Simulation summary

PBE gives Ta3Mo3Si2C4 (P3m1, #156) (remark: doubtful: it includes the strain energy of another functional's geometry) a heat of formation of -0.38 eV/atom.

PET-OMat-S (machine-learned potential) gives TaNb2W3 (C2/m, #12) a bulk modulus B of 227 GPa.

AM05 gives SrHF (F-43m, #216) a cell volume per atom of 16.2 Å^3/atom.

PBEsol predicts that TaNb2VO10 (Pm) (-1.5% uniaxial strain along [100]) has an E_strained − E_unstrained of 2.449 meV/atom and a uniaxial stress (+ tensile, − compressive) of -3.869 GPa.

LDA predicts that MnNi2Cu (Cmmm, #65) (+1% uniaxial deformation along [100], cell otherwise fixed) has a magnetization M of 0.00 Bohr magnetons per atom.

PBEsol gives TlCu3O2 (R-3m, #166) a lowest optical-branch frequency at the BZ center (negative for an imaginary mode) of 64.99 1/cm.

MS2 gives AgPd2AuSn2 (P3m1, #156) (remark: doubtful: it includes the strain energy of another functional's geometry) a heat of formation of -0.32 eV/atom.

PBE gives YSc2InN4 (Cmme) a hole effective mass (harmonic mean over directions) of 0.370 m0.